Simulation summary

According to DFT (PBE), the (11-20) surface of BiYO3 [P3m1] (7.5 Å film) has a CBM depth below vacuum of 1.73 eV.
According to DFT (r2SCAN), a neutral O interstitial defect (O_i) in trigonal MoN [P31c] (48-atom cell, N-rich) has an E_form of 3.33 eV.